Calculations on substitutional Sb on the Si site (6-fold site) in ordered Ge1.5Si1.5N4 (space group Imm2, No. 44) (substituted fraction x = 1/6) with PBEsol (remark: doubtful: it includes the strain energy of another functional's geometry) yield a substitution energy E_sub of 5.67 eV.